At the DFT (LDA) level, cubic TaC shows an electronic density of states near the Fermi level (within about 0.2 eV) of 0.309 states/eV per atom and a ⟨v_F⟩ of 9.652 10⁵ m/s.